At the r2SCAN meta-GGA level, Si (Fd-3m) with Al on 0.781% of the Si sites (3.9×10²⁰ cm⁻³) (periodic array of neutral dopants, at the undoped r2SCAN lattice) shows a mean linear lattice strain if the cell were freed of 0.070 % and a linear lattice strain per dopant density of 1.82 Å³.
At the r2SCAN meta-GGA level, Si-doped β-Ga<sub>2</sub>O<sub>3</sub> (C2/m, 1.67% of Ga sites substituted, 6.3×10²⁰ cm⁻³) (periodic array of neutral dopants, site beside 4 O, at the undoped r2SCAN lattice) (remark: not checked against measurements) shows a mean linear lattice strain if the cell were freed of 0.042 %, a lattice strain along a if the cell were freed of 0.185 %, a lattice strain along b if the cell were freed of -0.030 %, a lattice strain normal to a and b if the cell were freed of -0.028 %, a linear lattice strain per dopant density of 0.66 Å³ and a calculated change in the band gap from the dopants' lattice strain alone of -0.010 eV.
At the r2SCAN meta-GGA level, Si:Al (Fd-3m, 3.12 at.% substitutional, N_Al = 1.5×10²¹ cm⁻³) (periodic array of neutral dopants, at the undoped r2SCAN lattice) shows a mean linear lattice strain if the cell were freed of 0.274 % and a linear lattice strain per dopant density of 1.77 Å³.